Computed values

Calculations on Cd3MgSe3Te (P3m1) (+1% uniaxial strain along [11-20]) with HSE06@PBE yield a calculated lowest direct band-gap energy E$_{dir}$ of 1.417 eV.
With r²SCAN, we obtain for a free-standing 2D crystal of Bi1 Sb1 Te3 (remark: doubtful) an E$_{vac}$ − E$_{VBM}$ of 5.4 eV.
Calculations on germanium disulphide (Pa-3, #205) (cell parameters taken from SnS$_2$) with optB88-vdW yield a lowest optical phonon frequency at Γ (imaginary shown as negative) of -80.74 cm-1.
With PBE, we obtain for Mg4 O7 Zn3 (R3m, #160) (under biaxial strain of +0.5% in the (0001) plane) an average volume per atom of 10 A^3/atom.
Calculations on YH2F (P4/mmm) (at 6 GPa) with PBEsol yield an average volume per atom of 17 A^3/atom.
With PBEsol, we obtain for ordered Sc$_{0.5}$In$_{0.5}$N (R-3m, #166) (ε_[0001] = -0.75%, uniaxial) a lattice parameter a of 3.254 Å, a c lattice constant of 15.43 Å, a mass density of 6.612 g/cm³, an avg. NN distance r$_{NN}$ of 2.258 Å, a d$_{min}$(N–first shell) of 2.239 Å and a d$_{max}$ from N to its first coordination shell of 2.316 Å.
With r²SCAN, we obtain for Li6CSe (P-6m2) (at 9 GPa) an average volume per atom of 11 A^3/atom.
With PBE, we obtain for Fe1 Ru1 (R-3m, #166) (remark: not the ground state) an electronic density of states near the Fermi level (within about 0.2 eV) of 1.206 states/eV per atom, a mean Fermi speed of 3.893 10⁵ m/s, a degree of spin polarisation around E$_F$ of 0.34 %, a maximum site-projected spin moment of 2.097 μ_B and an E − E(Cmmm) of -94.62 meV per atom.
With PBE, we obtain for Na2 Nb1 O6 Ta1 (P4/mmm, #123) (remark: doubtful) an electron effective mass of 0.41 m_0.
Calculations on Fe1 Ni3 (C2/m, #12) (under biaxial strain of -0.5% in the (001) plane) with PBE yield a magnetic moment per atom of 1.1 μ_B/atom. In the lab, unstrained Fe1 Ni3 (Cu3Au type, Pm-3m) shows a saturation moment per atom of 1.2 μB (0 K, ordered state).
Calculations on hafnium(IV) telluride (P-3m1, #164) (under biaxial strain of +1% in the (0001) plane) with PBE+rVV10L yield a calculated bandgap of 0.0 eV.
With revPBE, we obtain for P2 S6 Ti1 (Fdd2, #43) an enthalpy of formation of -0.7 eV atom⁻¹.